At the PBEsol level, tetragonal Mg2PdZn (P4/mmm, #123) (ε_[110] = -1%, uniaxial) (remark: doubtful) shows a mean Fermi velocity of 9.435 10⁵ m/s.